vdW-DF-cx gives RhCo (R-3m) a magnetization M of 0.99 μ_B/atom.

r2SCAN predicts that SmPtGa3 (I-4m2) has a magnetization M of 1.16 μ_B/atom.